According to MACE-MPA-0 (machine-learned potential), InGaAl2O6 (space group No. 8) has an energy of formation of -2.47 eV/atom.
Experimentally, Na3VO4 (phase not stated) has a formation enthalpy of -420 kcal/mol (298 K). At the PBE+U level, Na3VO4 (space group No. 31) shows an energy of formation of -2.30 eV/atom.
At the SevenNet-0 (machine-learned potential) level, Sc2InAlO6 (space group P-6m2) shows an energy of formation of -2.85 eV/atom.
According to LDA, W3MoTe8 (space group No. 187) (remark: doubtful: it includes the strain energy of another functional's geometry) has an energy of formation of -0.14 eV/atom.
At the rSCAN level, CsCuO (space group No. 63) (remark: doubtful: it includes the strain energy of another functional's geometry) shows an energy of formation of -1.02 eV/atom.
At the PBE level, WMnP2Br2 (space group No. 187) (remark: doubtful: it includes the strain energy of another functional's geometry) shows an energy of formation of -0.38 eV/atom.
At the PBEsol level, ZrFeH2 (space group Cmmm) shows an energy of formation of -0.33 eV/atom.
According to MACE-MPA-0 (machine-learned potential), NiAgGa2 (space group No. 38) has an energy of formation of -0.06 eV/atom.
At the r²SCAN level, Ba2CaNb3O9 (space group No. 65) (remark: doubtful: it includes the strain energy of another functional's geometry) shows an energy of formation of -3.06 eV/atom.
At the PBEsol level, Rb2TaNbO6 (space group No. 123) shows an energy of formation of -2.63 eV/atom.
At the PBE level, TiNbCN (space group No. 156) shows an energy of formation of -0.75 eV/atom.
According to PBEsol, NaLiTa2O6 (space group R3) (remark: doubtful: it includes the strain energy of another functional's geometry) has an energy of formation of -2.72 eV/atom.